orthorhombic Mo$_{5}$Si$_{2}$ in Pmm2, No. 25
functional: r2SCAN meta-GGA
theoretical band gap: 0.0 eV